Co2PdSi2 in P4/mbm, (100) surface, 13.2 Å film
functional: r²SCAN+rVV10
remark: doubtful: the cells may be in different spin or electronic states, so their differences needn't come from the stated change
work function: 4.90 eV

CsKAgSb in Ama2, neutral K vacancy, 32-atom cell, from the pure elements
functional: MACE-MPA-0+D3(BJ) (machine-learned potential)
formation energy: 1.19 eV

intermetallic Sr₂Pt₄Ga₃Bi in C222, neutral V_Sr center, supercell of 30 atoms
functional: r²SCAN+SOC
density of states within about 0.4 eV of the Fermi level: 0.435 states/eV per atom

yttrium ruthenium arsenide (YRu₄As₁₂) in Im3̄
functional: DFT-PBEsol
calculated band gap: 0.00 eV

tantalum selenide (TaSe₄) in C2/c, neutral Se_Ta center, supercell of 30 atoms
functional: DFT (LDA)
density of states within about 0.4 eV of the Fermi level: 0.280 states/eV per atom

niobium tungsten molybdenum sulfide (NbW₂MoS₈) in Pmm2, neutral V_S center (site 3 of 4), 24 atoms per supercell, pure elements as reference
functional: MS-B86bl
remark: doubtful: it includes the strain energy of another functional's geometry
formation energy: 2.27 eV

TiPdNiSn in F-43m, (110) surface, 6.6 Å film
functional: DFT (r2SCAN)
mean distance to the nearest neighbour: 2.617 Å
distance between the film's outermost nuclei: 4.813 Å
shortest distance between two atoms: 2.527 Å

intermetallic Sc₄CuAuAg₆ in I4mm
functional: DFT-PBEsol
volume: 17.6 Å³ per atom

Mo5WAl8 in Amm2
functional: PET-MAD-S 1.6 (machine-learned potential)
highest zone-centre vibration of the computed cell: 351.9 cm⁻¹

cobalt platinum germanide (CoPtGe₄) in R3̄m
functional: hybrid DFT (HSE06)
density of states within about 0.4 eV of the Fermi level: 0.222 states/eV per atom

trizinc diantimonide in P1̄, S_Sb center (site 2 of 2), 1 out of 12
functional: DFT-PBEsol
substitution energy: -0.51 eV

Hf3 S5 Se3 Ti1 in Cm, P_Se center (next to 2 Hf and 1 Ti), 1 out of 9
functional: optB88-vdW
calculated widest gap near the Fermi level: 0.348 eV
calculated gap between filled and empty levels: 0.000 eV

intermetallic Au₁₀Zn₂Bi in P1̄, Al_Zn center (site 1 of 2), 1 out of 4
functional: hybrid DFT (HSE06)
substitution energy: -0.54 eV

I6 Li2 Se1 in R3̄
functional: MACE-MPA-0+D3(BJ) (machine-learned potential)
shear modulus (Hill average): 8.82 GPa
Young's modulus (Hill average): 22.50 GPa
elastic constant C11: 39.86 GPa
elastic constant C12: 12.37 GPa
elastic constant C13: 8.98 GPa
elastic constant C33: 19.58 GPa

strontium magnesium sulfide (Sr₂MgS₃) in P3̄m1, neutral V_S center (next to 3 Mg and 3 Sr), 24 atoms per supercell, pure elements as reference
functional: DFT-PBEsol
formation energy: 4.52 eV

barium strontium oxide (BaSr₂O₃) in Immm, (100)-oriented surface, film thickness 9.2 Å
functional: HISS
electron affinity: 0.95 eV

TaRh3 in P63/mmc, (0001) surface, 8.8 Å film
functional: optB88-vdW
work function: 5.14 eV

Pt4Ni4Ge5Si3 in Cm, neutral Pt-on-Ge antisite (site 1 of 4), 32-atom cell, from the pure elements
functional: PET-OMAD-S (machine-learned potential)
formation energy: 0.86 eV

PdNi2Sn4 in R-3m, neutral Sn interstitial, 28-atom cell
functional: DFT (r2SCAN)
largest shift of a host atom: 2.418 Å

As1 In6 P4 Sb1 in Pm
functional: DFT (r2SCAN)
density: 5.061 g/cm³
mean distance to the nearest neighbour: 2.590 Å
lattice constant a: 6.033 Å
lattice constant b: 4.275 Å
lattice constant c: 12.84 Å
β of the conventional cell: 90.01 °

ScInN2 in Pmma, C substituting for N (next to 5 In and 1 Sc), 1 in 16
functional: r²SCAN+rVV10
calculated widest gap near the Fermi level: 0.710 eV
calculated gap between filled and empty levels: 0.000 eV

molybdenite (molybdenum disulfide) in P6₃/mmc, Li_Mo center, 1 out of 8
functional: DFT (r2SCAN)
remark: doubtful: the moment doesn't fit the electron count, so bands are partly filled on this k-mesh
net spin moment of the cell: 2.188 μB
largest spin moment on one atom: 0.305 μB

intermetallic Mo₂RuCu in P4mm
functional: hybrid DFT (HSE06)
density of states within about 0.2 eV of the Fermi level: 0.703 states/eV per atom
mean Fermi velocity: 3.486 10⁵ m/s

palladium antimonide (Pd₃Sb₂) in Ibam
functional: r²SCAN+SOC
density of states within about 0.4 eV of the Fermi level: 0.372 states/eV per atom

Ag3 As1 Se4 in Pmn2₁
functional: PET-OMat-S (machine-learned potential)
lowest optical phonon at the zone centre (negative if imaginary): 19.64 cm⁻¹

tantalum disulfide, 2D sheet
functional: DFT-PBEsol
work function: 5.09 eV

intermetallic MgMnAu₂ in P4/mmm, Zn_Mn center, 1 out of 8
functional: GAM
remark: doubtful: it includes the strain energy of another functional's geometry
substitution energy: 0.03 eV

LiSr2AgO4 in P4/mmm, neutral Li vacancy, 32-atom cell, from the pure elements
functional: DFT-PBEsol
formation energy: 3.77 eV

Sr2CaAu in Pnma, (010) surface, 5.2 Å film
functional: DFT-PBEsol
surface energy: 0.47 J/m²

Al5 P4 Sb1 in Cm, (010)-oriented surface, film thickness 5.9 Å
functional: HSE12s
calculated smallest direct gap: 0.934 eV

palladium phosphide (Pd₂P) in Cmc2₁, (010)-oriented surface, film thickness 8.3 Å
functional: BEEF-vdW
remark: doubtful: it includes the strain energy of another functional's geometry
surface energy: 0.98 J/m²

As1 Ge2 P3 Zn2 in C2
functional: HSE12
electron effective mass: 0.36 electron masses